1. ordered InP₀.₂₅As₀.₇₅ (Cmm2): r2SCAN+D3(BJ)-ATM enthalpy of formation -0.4 eV/atom
2. Zn₄Bi₂S (P4/mmm): PET-MAD-S 1.6 (machine-learned potential) enthalpy of formation 0.2 eV/atom
3. LaNbO₄ (P4̄m2): LAK enthalpy of formation -3.1 eV/atom
4. Ga₂B₂AsSb₃ (Pm): DFT-PBEsol enthalpy of formation 0.3 eV/atom
5. Ba3SnTi2O9 (P4/mmm): DFT-PBEsol enthalpy of formation -2.9 eV/atom
6. Al₂NP (P3m1): DFT (LDA) enthalpy of formation -0.9 eV/atom
7. GeSnSTe (P4/mmm): DFT-r2SCAN enthalpy of formation -0.1 eV/atom
8. YFe₂C₂ (Fddd): DFT-PBE enthalpy of formation -0.3 eV/atom
9. Li6MgCl8 (Fm-3m): PBE+D4 (remark: doubtful: it includes the strain energy of another functional's geometry) enthalpy of formation -2.0 eV/atom
10. Pb₃ZrPtSe₇ (I4mm): DFT-PBE (remark: doubtful: it includes the strain energy of another functional's geometry) enthalpy of formation -0.4 eV/atom
11. LaRe₃Si₂ (P6/mmm): DFT-PBEsol enthalpy of formation -0.3 eV/atom
12. rutile VO₂: DFT-PBE enthalpy of formation -2.4 eV/atom [observed: formation enthalpy = -713 kJ/mol (tetragonal)]
13. monoclinic WO₃ (P2₁/c): DFT-r2SCAN (remark: doubtful: it includes the strain energy of another functional's geometry) enthalpy of formation -2.3 eV/atom [observed: formation enthalpy = -842.7 kJ/mol (monoclinic, 298 K)]
14. VMoN₂ (P3̄m1): DFT-PBE (remark: doubtful: it includes the strain energy of another functional's geometry) enthalpy of formation -0.7 eV/atom